Simulation summary

Q: What does DD-PBE0 on HSE06 geometries give for Sr(Al) in 2H-aluminum nitride (charge 0, spin 1/2, about Cs symmetry, nucleus: Al with 4 N at 1.87 to 1.90 Å, 4.48 Å from the atom with the most spin, mean of 2 alike) (remark: the isotropic part lacks core polarization)?
A: The isotropic hyperfine parameter a for ²⁷Al is 4.15 MHz and the ²⁷Al anisotropic hyperfine constant b (A∥ = a + 2b) is 1.68 MHz.